Calculated properties

LDA gives ZrTe2 (zirconium ditelluride) (P-3m1) (+1% biaxial strain in the (0001) plane) a density of states within about 0.4 eV of the Fermi level of 0.336 states/eV per atom.
PBEsol predicts that Mn on the Ti site (Mn_Ti) (next to 4 Mo and 6 Si) in Mo1 Nb1 Si4 Ti2 (Pmm2) (on 1 of 8 sublattice sites) has a substitution energy of 0.89 eV.
PBEsol gives O substituting for N in HfMoN2 (P-6m2) (1 in 18) a density of states within about 0.4 eV of the Fermi level of 0.316 states/eV per atom.
PBE+D3 predicts that a Bi1 Na2 O4 Sb1(100) slab (C2) (11.8-Å-thick slab) has an electron affinity of 3.88 eV.
PBE predicts that S1 Se3 Sn1 V1 (Cm) has a density of states within about 0.2 eV of the Fermi level of 0.475 states/eV per atom, a spin polarisation near the Fermi level of 36.28 % and a largest spin moment on one atom of 0.724 μB.
r2SCAN+rVV10 predicts that a (111)-cut slab of W (tungsten) (thickness of about 7 Å, with substitution of the outermost W by Ta) has a work function of 3.73 eV.
optB88-vdW predicts that the (100) surface of ZrCuInBi (P4/nmm) (4.2 Å film) has a work function of 4.37 eV.
HSE06 gives an Al1 As1 Ga2 Sb2(11-20) slab (P3m1) (4.2-Å-thick slab) an electron affinity of 3.45 eV.
PBE gives Hg on the B site (Hg_B) in calcite-type indium borate (on 1 of 8 sublattice sites) a lattice constant a of 4.985 Å, a lattice constant c of 15.86 Å, a mean distance from the doped site to its 3 nearest neighbours of 2.031 Å and a change in volume per atom of 4.567 %.
LDA gives an Al2 As5 Ga2 In1(010) slab (Imm2) (6.1-Å-thick slab) an electron affinity of 5.15 eV.
PET-OMAD-S (machine-learned potential) gives C1 In2 S1 (R3m) a bulk modulus of 71 GPa.
PBE gives a neutral Ta vacancy defect (Vac_Ta) in N3 Ta1 W2 (P-6m2) (24-atom host supercell) a mean outward shift of the defect site's first shell of neighbours of 0.077 Å and a largest shift of a host atom of 0.099 Å.
PBE predicts that a nanosheet of SbI3 (antimony triiodide) has a mean in-plane Young's modulus of the sheet of 10.71 N/m.
rSCAN gives an Al1 Ga1 P1 Sb1(11-20) slab (R3m) (8.2-Å-thick slab) an electron affinity of 4.19 eV.
PBEsol predicts that Zn on the Al site (Zn_Al) (site 1 of 3) in Al3 Ga1 O6 (R3) (on 1 of 12 sublattice sites) has a net spin moment of the cell of 0.999 μB and a largest spin moment on one atom of 0.116 μB.
r²SCAN gives Mo1 N2 Ti3 (Imm2) an energy of formation of -1.19 eV/atom.